{"compound": "Sr₁₂Fe₈O₂₇", "space_group": "P1̄", "method": "r2SCAN+U", "NN Fe–O separation [Å]": 1.86, "NN Sr–O separation [Å]": 2.43}
{"compound": "Yb₂Ru₂O₇", "space_group": "Fd3̄m", "method": "r2SCAN", "unscreened free-carrier plasma energy ħω_p [eV]": 0.79, "total solar absorptance of an opaque surface [%]": 75, "light transmittance τ_v of a 10 nm layer [%]": 62, "mean imaginary part of the interband dielectric function from 800 to 2500 nm": 4.1}
{"compound": "Au₄GaSnSb₂", "space_group": "I4/mmm", "system": "Mössbauer signal from 121Sb nuclei", "method": "r2SCAN", "isomer shift at Sb nuclei (InSb standard) [mm/s]": -1.56, "eQV_zz(Sb) [mm/s]": -1.50, "electric field gradient (EFG) V_zz at antimony nuclei [×10²¹ V/m²]": 3.42, "η_Q(Sb)": 0.00}
{"compound": "SrLa₂B₁₈", "space_group": "P4/mmm", "method": "r2SCAN", "remark": "metallic, and in good metals electrons carry most of the heat", "K/G": 1.28, "compressional wave velocity [km s⁻¹]": 9.03, "transverse elastic wave velocity v_t [km s⁻¹]": 5.59, "v_m [km s⁻¹]": 6.17, "characteristic Debye temperature Θ [K]": 844, "κ_min [W/m-K]": 2.4}